crystal  symmetry  functional  result
Pt2Ag  I4/mmm  PBEsol  density of states within about 0.2 eV of the Fermi energy 1.200 states/eV per atom; mean carrier speed at the Fermi energy 3.341 10⁵ m/s; intraband plasma frequency ωp (isotropic average) 6.022 eV; ħω_p,ab 6.649 eV; unscreened plasma frequency along c 4.514 eV; mean ρ0 × λ over crystal directions 6.434 10⁻¹⁶ Ω m²
tetragonal ScGeS  P4/nmm  HSE06  ΔHf -1.3 eV atom⁻¹